ClINi2S2 (Pmm2); HSE06; mean density of states in a window of roughly ±0.2 eV centred on E_F 0.163 states/eV per atom